Simulation summary

With Boltzmann equation in PET-OMAD, on a structure that the potential relaxed and DFT didn't, we obtain for Be2SiO4 in I-42d (temperature: 300) a share of the lattice thermal conductivity that is tunnelling between modes at 300 K by the Boltzmann equation in a learned potential of 1.14 %, a share of the heat-carrying phonons' scattering that is by four-phonon collisions at 300 K by the Boltzmann equation in a learned potential of 2.3 %, a free path beyond which half of the heat is carried at 300 K by the Boltzmann equation in a learned potential of 101.7 nm, a lattice thermal conductivity along a at 300 K by the Boltzmann equation in a learned potential of 74.49 W/(m K), a lattice thermal conductivity along b at 300 K by the Boltzmann equation in a learned potential of 74.49 W/(m K) and a lattice thermal conductivity along c at 300 K by the Boltzmann equation in a learned potential of 74.43 W/(m K).
Calculations on Ca2PrAs2Br in P-3m1 (temperature: 300) with Boltzmann equation in PET-OMat, on a structure that the potential relaxed and DFT didn't yield a share of the lattice thermal conductivity that is tunnelling between modes at 300 K by the Boltzmann equation in a learned potential of 8.59 %, a share of the heat-carrying phonons' scattering that is by four-phonon collisions at 300 K by the Boltzmann equation in a learned potential of 24.1 %, a free path beyond which half of the heat is carried at 300 K by the Boltzmann equation in a learned potential of 6.0 nm, a lattice thermal conductivity along a at 300 K by the Boltzmann equation in a learned potential of 1.61 W/(m K), a lattice thermal conductivity along b at 300 K by the Boltzmann equation in a learned potential of 1.61 W/(m K) and a lattice thermal conductivity along c at 300 K by the Boltzmann equation in a learned potential of 0.55 W/(m K).
With Boltzmann equation in PET-MAD, on a structure that the potential relaxed and DFT didn't, we obtain for NbRhGe (niobium rhodium germanide) in F-43m, no. 216 (temperature: 300, grain: 20) a share of the lattice thermal conductivity that is tunnelling between modes at 300 K by the Boltzmann equation in a learned potential of 0.32 %, a share of the heat-carrying phonons' scattering that is by four-phonon collisions at 300 K by the Boltzmann equation in a learned potential of 5.0 %, a free path beyond which half of the heat is carried at 300 K by the Boltzmann equation in a learned potential of 68.7 nm, a lattice thermal conductivity along a at 300 K by the Boltzmann equation in a learned potential of 31.92 W/(m K), a lattice thermal conductivity along b at 300 K by the Boltzmann equation in a learned potential of 31.92 W/(m K) and a lattice thermal conductivity along c at 300 K by the Boltzmann equation in a learned potential of 31.92 W/(m K).
Calculations on LaAlTeO6 in P312, no. 149 (temperature: 300) with Boltzmann equation in PET-MAD, on a structure that the potential relaxed and DFT didn't yield a share of the lattice thermal conductivity that is tunnelling between modes at 300 K by the Boltzmann equation in a learned potential of 2.36 %, a share of the heat-carrying phonons' scattering that is by four-phonon collisions at 300 K by the Boltzmann equation in a learned potential of 3.6 %, a free path beyond which half of the heat is carried at 300 K by the Boltzmann equation in a learned potential of 31.8 nm, a lattice thermal conductivity along a at 300 K by the Boltzmann equation in a learned potential of 8.70 W/(m K), a lattice thermal conductivity along b at 300 K by the Boltzmann equation in a learned potential of 8.70 W/(m K) and a lattice thermal conductivity along c at 300 K by the Boltzmann equation in a learned potential of 7.97 W/(m K).
With Boltzmann equation in PET-MAD, on a structure that the potential relaxed and DFT didn't, we obtain for CdAu2O4 (cadmium gold oxide) in I4_1/a, no. 88 (temperature: 300, grain: 50) a share of the lattice thermal conductivity that is tunnelling between modes at 300 K by the Boltzmann equation in a learned potential of 3.99 %, a share of the heat-carrying phonons' scattering that is by four-phonon collisions at 300 K by the Boltzmann equation in a learned potential of 12.3 %, a free path beyond which half of the heat is carried at 300 K by the Boltzmann equation in a learned potential of 28.6 nm, a lattice thermal conductivity along a at 300 K by the Boltzmann equation in a learned potential of 6.85 W/(m K), a lattice thermal conductivity along b at 300 K by the Boltzmann equation in a learned potential of 6.85 W/(m K) and a lattice thermal conductivity along c at 300 K by the Boltzmann equation in a learned potential of 5.96 W/(m K).
With Boltzmann equation in PET-MAD, on a structure that the potential relaxed and DFT didn't, we obtain for CsNaSnTe3 (cesium sodium tin telluride) in Pbca, no. 61 (temperature: 300) a share of the lattice thermal conductivity that is tunnelling between modes at 300 K by the Boltzmann equation in a learned potential of 47.19 %, a share of the heat-carrying phonons' scattering that is by four-phonon collisions at 300 K by the Boltzmann equation in a learned potential of 17.5 %, a free path beyond which half of the heat is carried at 300 K by the Boltzmann equation in a learned potential of 10.0 nm, a lattice thermal conductivity along a at 300 K by the Boltzmann equation in a learned potential of 0.19 W/(m K), a lattice thermal conductivity along b at 300 K by the Boltzmann equation in a learned potential of 0.26 W/(m K) and a lattice thermal conductivity along c at 300 K by the Boltzmann equation in a learned potential of 0.19 W/(m K).
With Boltzmann equation in PET-MAD, on a structure that the potential relaxed and DFT didn't, we obtain for YN (yttrium nitride) in P6_3/mmc, no. 194 (temperature: 300) a share of the lattice thermal conductivity that is tunnelling between modes at 300 K by the Boltzmann equation in a learned potential of 3.36 %, a share of the heat-carrying phonons' scattering that is by four-phonon collisions at 300 K by the Boltzmann equation in a learned potential of 6.7 %, a free path beyond which half of the heat is carried at 300 K by the Boltzmann equation in a learned potential of 7.7 nm, a lattice thermal conductivity along a at 300 K by the Boltzmann equation in a learned potential of 8.56 W/(m K), a lattice thermal conductivity along b at 300 K by the Boltzmann equation in a learned potential of 8.56 W/(m K) and a lattice thermal conductivity along c at 300 K by the Boltzmann equation in a learned potential of 11.85 W/(m K).
With Boltzmann equation in PET-MAD, on a structure that the potential relaxed and DFT didn't, we obtain for YHfONSe in P-3m1 (temperature: 300) a share of the lattice thermal conductivity that is tunnelling between modes at 300 K by the Boltzmann equation in a learned potential of 1.75 %, a share of the heat-carrying phonons' scattering that is by four-phonon collisions at 300 K by the Boltzmann equation in a learned potential of 5.3 %, a free path beyond which half of the heat is carried at 300 K by the Boltzmann equation in a learned potential of 23.1 nm, a lattice thermal conductivity along a at 300 K by the Boltzmann equation in a learned potential of 11.13 W/(m K), a lattice thermal conductivity along b at 300 K by the Boltzmann equation in a learned potential of 11.13 W/(m K) and a lattice thermal conductivity along c at 300 K by the Boltzmann equation in a learned potential of 3.84 W/(m K).